Calculated properties

formula & space group & functional & remark & formation energy [eV per atom] & lab value \\
\hline
MnCuCs$_2$I$_3$Cl$_3$ & Fmm2 & r2SCAN+rVV10 & - & -1.5 & - \\
ordered Si$_{1.5}$Ge$_{0.5}$C & Cmc2$_1$ & DFT (LDA) & - & 0.0 & - \\
Cd$_2$Pd$_5$Ag & I4/mmm & RPA@r2SCAN & - & -0.3 & - \\
MoZr$_2$Ge$_2$ & P4/mbm & DFT (r2SCAN) & - & -0.7 & - \\
Cu$_9$Co$_4$Ru & P$\bar{6}$m2 & MACE-MPA-0 (machine-learned potential) & - & 0.1 & - \\
MnPd2Pt2Zn3 & Pmmm & DFT (r2SCAN) & - & -0.6 & - \\
La$_2$PSe & C2/c & PET-OMAD-S (machine-learned potential) & - & -1.7 & - \\
Pb$_2$Sr$_7$BaTe$_{10}$ & Amm2 & PET-MAD-S 1.6 (machine-learned potential) & - & -1.8 & - \\
Ru$_4$Al$_4$NiCu & P4/m & DFT (LDA) & doubtful: it includes the strain energy of another functional's geometry & -0.4 & - \\
Al$_4$Lu$_3$LaO$_{12}$ & Im$\bar{3}$m & hybrid DFT (HSE06) & - & -3.3 & - \\
In2S3 & I41/amd & r2SCAN+rVV10 & - & -0.8 & formation enthalpy -355.8 kJ/mol (298 K) \\
Ni$_6$Fe & R$\bar{3}$ & SevenNet-0 (machine-learned potential) & - & 0.0 & - \\
BiY$_6$Sb$_2$O$_6$ & Fmmm & DFT-PBEsol & doubtful: it relaxed to a cell whose proportions differ from the given one's by over 8% & -2.8 & - \\
Nb$_4$Ba$_2$LiNaO$_{12}$ & I4/mmm & vdW-DF-C09 & doubtful: it includes the strain energy of another functional's geometry & -3.0 & - \\
Sn$_3$Ni$_3$Ca$_2$BaGe$_6$ & Fmm2 & DFT (r2SCAN) & - & -0.4 & - \\
CoSe$_2$ & C2/m & hybrid DFT (HSE06) & doubtful: it includes the strain energy of another functional's geometry & -0.3 & CoSe2 (phase not stated): formation enthalpy -118.4 kJ/mol (298.15 K, direct synthesis calorimetry) \\
Pt5PdTe12 & C2/m & DFT (LDA) & doubtful: it includes the strain energy of another functional's geometry & -0.3 & - \\
PdMoTiHf & P4mm & mBEEF & - & -0.5 & - \\
Co$_3$RhMn$_4$ & I4/mmm & DFT-PBEsol & - & 0.0 & - \\
Al$_2$Ga$_4$PSb$_4$As & P1 & DFT-PBEsol & - & -0.2 & - \\
Cu2ReCo3Si3 & Amm2 & DFT (r2SCAN) & - & -0.2 & - \\
Ni$_2$KTeSe & Cmcm & DFT-PBEsol & - & -0.5 & - \\
CaZn2AlSi & I-4m2 & PET-OMAD-S (machine-learned potential) & - & -0.3 & - \\
MoV$_2$ & I4/mmm & r2SCAN+SOC & - & -0.1 & - \\